| formula | symmetry | case | theory | result |
|---|---|---|---|---|
| monoclinic Mg2CdHgI8 | No. 6 | - | PET-MAD-S 1.6+D3(BJ) (machine-learned potential) | formation energy -1.09 eV/atom |
| rhombohedral LiNbS3 | No. 161 | (11-20) facet, film thickness 12.6 Å | HSE06@PBE | ionization energy 6.63 eV |